Simulation summary

* gas-phase dissociation SiMe(OEt) → Si(OEt) + CH3: PBE0-D3(BJ)//ωB97X-D3(BJ) (remark: not checked against measurements) ΔE_diss(0 K) 3.05 eV
* H-terminated Si(100)-(2×1) (one H per dimer atom), Al atom (in C6H19AlN3; bonded to 3 N, and to Si of the surface) of reacted Al(NMe2)3 (turned into C6H19AlN3 (with H from the slab, on Si)), surface concentration Γ = 0.85 nm⁻²: r²SCAN on r²SCAN+rVV10 geometries (remark: other products may be lower) net Bader charge of the aluminum atom in the ground state 2.31 e, Al Bader charge (core-hole state, incl. hole charge) 1.96 e, adsorbate Bader electron gain in the core-hole state (overstates charge transfer) 0.91
* cubic nickel monoaluminide (NiAl) (Pm-3m), pair of carbon atoms substituting for nickel in off-center positions, CsCl-type, 108-site supercell, C–C distance 1.39 Å, lattice-site separation 2.86 Å, 2 shared host neighbors, one C coordinated by 1 Ni and 4 Al, the other by 4 Al: r2SCAN change in relaxation volume upon pair formation -1.8 Å^3, largest displacement among the host lattice atoms 0.16 Å, lower of the 2 different partial charges on carbon from Bader analysis -1.68 e, higher of the 2 different partial charges on carbon from Bader analysis -1.62 e, shortest carbon-aluminum distance 2.04 Å, off-center displacement of C (lower of 2 different values) 0.94 Å
* amorphous In-Ga-Zn oxide (In:Ga:Zn = 1:3:2), O atom (bonded to 2 In, 1 Ga and 1 Zn; 3.31 Å from the defect) at interstitial H (charge -1; as a hydroxyl; nearest metals Zn at 2.2 Å, Ga at 2.5 Å, Ga at 2.7 Å, In at 2.8 Å and Ga at 3.0 Å): LAK on r²SCAN geometries (remark: such values missed their lab check; a learned potential made the glass; it may ionize in a larger cell; metals trap two of the electrons, and in HSE06 such forms are almost never as stable as charge +1; includes a lasting rearrangement of the glass) NQCC C_Q for ¹⁷O -3.10 MHz
* e + FeCl → Fe+ + Cl- + e (ion-pair production, gas phase): PBE0-D3(BJ)//ωB97X-D3(BJ) (remark: not checked against measurements; a ground state's spin is unsure) thermodynamic threshold energy at 0 K 7.83 eV
* removal of one neutral hydrogen atom from GeHI⁺ in vacuum to leave GeI⁺: ωB97M-V//ωB97X-D3(BJ) (remark: not checked against measurements) E_diss at 0 K 1.00 eV
* gas-phase dissociative ionization e⁻ + TeH(vinyl) → Te(vinyl) + H⁺ + 2 e⁻: CCSD(T)//ωB97X-D3(BJ) (remark: not checked against measurements) thermodynamic threshold energy at 0 K 16.27 eV
* GaN (wurtzite), In content 8.33% of cation sites, (0001) film, +2% epitaxial strain, one Ga₄₄In₄N₄₈ SQS supercell, single-domain state: LDA (remark: not checked against measurements) e33 piezoelectric coefficient 1.09 C/m2, e31 piezoelectric coefficient -0.29 C/m2, e15 piezoelectric coefficient -0.23 C/m2, effective piezoelectric stress coefficient e31,f of a clamped film -0.58 C/m2
* *BHF → *BH + *F over Mo(111): rev-vdW-DF2 B-F bond length in the transition state (breaking bond) 1.95 Å, imaginary frequency of the transition state (magnitude, rigid slab) 285 cm-1, q_ads(TS), net Bader charge -1.11 e, ZPVE correction to the forward barrier height -0.04 eV
* SrTiO₃/CaHfO₃ superlattice (perovskite structure, (111) orientation), alternating layers 3 and 1 cation planes thick, mechanically free: PBEsol (remark: not checked against measurements) E_form from 0.75 perovskite-type SrTiO₃ and 0.25 perovskite-type CaHfO₃ 90.7 meV per formula unit
* beta-trisilicon tetranitride, Mn atom occupying a Si lattice site (Mn(Si)), charge -1, spin 2, about Cs symmetry, nucleus: Si with 4 N at 1.70 to 1.74 Å, 2.99 Å from the atom with the most spin: DD-PBE0 on HSE06 geometries (remark: the isotropic part lacks core polarization) Si-29 contact hyperfine constant -4.70 MHz, ²⁹Si dipolar hyperfine coupling T (A∥ = a_iso + 2T) -0.79 MHz
* orthorhombic W₃O₈ (Pbam): optB88-vdW//rev-vdW-DF2 (remark: not checked against measurements) ΔH_f -2.35 eV per atom [measured: W3O8 (phase not stated): formation enthalpy -2270 kJ/mol, or -2.14 eV/atom]